Calculated properties

1. V2Se (No. 129): optB88-vdW theoretical energy gap 0.00 eV
2. indium monoantimonide (No. 63), (010)-plane biaxial strain: +3.6%, cell clamped out of plane: r²SCAN-L theoretical energy gap 0.00 eV; vs experiment: unstrained InSb (zincblende, F-43m): band gap = 0.18 eV (298 K)
3. Pb2AgBr5 (No. 15), at 1 GPa: hybrid DFT (HSE06) theoretical energy gap 3.02 eV
4. Y3LaBa3O9 (No. 146): HISS+SOC theoretical energy gap 5.70 eV
5. SnCu2Te3 (No. 44): HSE12s (remark: doubtful) theoretical energy gap 0.34 eV
6. SnK2Se3 (No. 2): DFT (LDA) theoretical energy gap 1.52 eV
7. HfTaO4 (I41md), on the lattice of HfVO4: hybrid DFT (HSE06) (remark: doubtful: the run may have ended in a false, metastable or unconverged electronic or spin state) theoretical energy gap 0.00 eV
8. Zn3RuPt2Zr3 (No. 189): hybrid DFT (HSE06) theoretical energy gap 0.00 eV
9. cubic perovskite calcium titanium trioxide: MVS theoretical energy gap 2.44 eV; vs experiment: CaTiO3 (orthorhombic, Pnma): band gap = 3.6 eV
10. InBi3S6 (No. 160), (0001) biaxial strain, ε = +1.5%: r²SCAN+D3(BJ) theoretical energy gap 1.07 eV
11. BiZnHf (No. 139), using the TiZnBi cell parameters: optB88-vdW theoretical energy gap 0.00 eV
12. Be2SSe (No. 122), [100] axis strained uniaxially by -0.8%: DFT (r2SCAN) theoretical energy gap 3.24 eV